Simulation summary

rev-vdW-DF2 run on the reaction MoCp2Cl2* → MoCp2Cl* + Cl* on Mo(110) precovered with 14.3 Zn per nm², 1.75 nm² cell (remark: this method missed its lab check on clean surfaces' barriers) finished: forward activation barrier from the adsorbed reactant = 0.15 eV, apparent activation energy relative to the gas-phase reactant = -1.07 eV
optB88-vdW//rev-vdW-DF2 run on dissociation of adsorbed Co(CH2CHCH2)(CO)3 into adsorbed Co(CH2CHCH2)(CO)2 and CO on Si-terminated CoSi2(111) with 8.1 preadsorbed H atoms per nm², 1.49 nm² cell (remark: the same calculation in rev-vdW-DF2 missed its lab check on clean surfaces' barriers; the layer has a lower arrangement that the search missed) finished: forward activation barrier from the adsorbed reactant = 0.21 eV
optB88-vdW//rev-vdW-DF2 run on Rh(hfac)(CO)2* → Rh(hfac)(CO)* + CO* on Rh(111) at 7.6 O per nm² precoverage, 1.57 nm² cell, hfac: hexafluoroacetylacetonate (remark: the same calculation in rev-vdW-DF2 missed its lab check on clean surfaces' barriers; the layer rearranges into a higher form than its reference, and a lower one may exist; the layer has a lower arrangement that the search missed; the search may have missed a lower arrangement of the layer) finished: forward activation barrier from the adsorbed reactant = 0.56 eV
RPBE//rev-vdW-DF2 run on the reaction Ir(hfac)(CO)2* → Ir(CO)2* + hfac* on Ir(211) precovered with 2.2 Si per nm², 1.82 nm² cell, hfac: hexafluoroacetylacetonate (remark: the barrier may be too high, as the path starts above the reactants' lowest state; the saddle has no imaginary mode on a rigid slab) finished: forward activation barrier from the adsorbed reactant = 1.10 eV, apparent activation energy relative to the gas-phase reactant = 0.28 eV
RPBE//rev-vdW-DF2 run on SiH3CH3(ad) → SiH2CH3(ad) + H(ad) on NiSi(111) (Ni/Si-terminated) with dmap precoverage 1.9 nm⁻², 1.54 nm² cell, dmap: 1-dimethylamino-2-propoxide (remark: an adsorbed state may be short-lived; the layer has a lower arrangement that the search missed; the saddle has no imaginary mode on a rigid slab; the barrier may be too low, as DFT didn't follow the whole path; the reactant is unbound in this method, so this means little) finished: forward activation barrier from the adsorbed reactant = 0.22 eV
rev-vdW-DF2 run on the reaction Ni(dmap)2* → Ni(dmap)* + dmap* on Al-terminated NiAl(100), dmap: 1-dimethylamino-2-propoxide (remark: this method missed its lab check; a bond is so stretched that an adsorbate may be little more than its pieces) finished: forward activation barrier from the adsorbed reactant = 0.18 eV
optB88-vdW//rev-vdW-DF2 run on adsorbed CH3NH → adsorbed CH2NH + adsorbed H on θ-CuAl2(101) with Al/Cu termination (remark: the same calculation in rev-vdW-DF2 missed its lab check) finished: forward activation barrier from the adsorbed reactant = 1.45 eV
rev-vdW-DF2 run on reaction Ru(MeCp)2* → Ru(MeCp)* + (MeCp)* on Ru(0001) precovered with 1.3 (MeCp) per nm², 1.59 nm² cell (remark: this method missed its lab check on clean surfaces' barriers; DFT didn't follow the whole path) finished: forward activation barrier from the adsorbed reactant = 1.46 eV, apparent activation energy relative to the gas-phase reactant = 0.47 eV
optB88-vdW//rev-vdW-DF2 run on elementary step AlHCl* → AlH* + Cl* on D0₂₃-type ZrAl3(110) with Al termination (remark: the same calculation in rev-vdW-DF2 missed its lab check) finished: forward activation barrier from the adsorbed reactant = 0.23 eV
rev-vdW-DF2 run on Al(CH3)ClF* → AlClF* + CH3* on Al/Ru-terminated RuAl(110) (remark: this method missed its lab check) finished: forward activation barrier from the adsorbed reactant = 0.19 eV, apparent activation energy relative to the gas-phase reactant = -1.76 eV
rev-vdW-DF2 run on NiCl–Cl bond-breaking step NiCl2* → NiCl* + Cl* on Ni-terminated δ-Ni2Si(100) (b < a < c) with 9.6 O nm⁻² preadsorbed, 1.05 nm² cell (remark: this method missed its lab check on clean surfaces' barriers; the surface itself rearranges; an adsorbed state may be short-lived; it may split as it lands; the layer has a lower arrangement that the search missed; the barrier may be too high, as the path starts above the reactants' lowest state; the layer rearranges into a higher form than its reference, and a lower one may exist; may include a further rebuilding of the surface; the saddle is mainly another motion than the bond's breaking) finished: forward activation barrier from the adsorbed reactant = 0.46 eV
RPBE//rev-vdW-DF2 run on reaction cyclo[C(CH3)CH2CH2CHCH]* → MeCpH* + H* on Hf/N-terminated HfN(100), MeCpH: 1-methylcyclopentadiene finished: forward activation barrier from the adsorbed reactant = 1.22 eV
r2SCAN+rVV10//rev-vdW-DF2 run on reaction SiH3N(CH3)2* → SiH2N(CH3)2* + H* on Si-terminated PtSi(011) (axes b < a < c) precovered with 3.8 CH2CHCH2 per nm², 1.58 nm² cell (remark: the same calculation in rev-vdW-DF2 missed its lab check on clean surfaces' barriers) finished: forward activation barrier from the adsorbed reactant = 0.28 eV
rev-vdW-DF2 run on reaction Ti(N(CH3)2)3(Cp)* → Ti(N(CH3)2)2(Cp)* + N(CH3)2* on Si-terminated C54-TiSi2(111) precovered with 4.4 I per nm², 1.82 nm² cell (remark: this method missed its lab check on clean surfaces' barriers; the layer rearranges into a higher form than its reference, and a lower one may exist) finished: forward activation barrier from the adsorbed reactant = 0.94 eV, apparent activation energy relative to the gas-phase reactant = 0.36 eV
r2SCAN+rVV10//rev-vdW-DF2 run on SiClF2* → SiF2* + Cl* on the Mo/Si-terminated (110) surface of tetragonal MoSi2 (remark: the same calculation in rev-vdW-DF2 missed its lab check) finished: forward activation barrier from the adsorbed reactant = 0.09 eV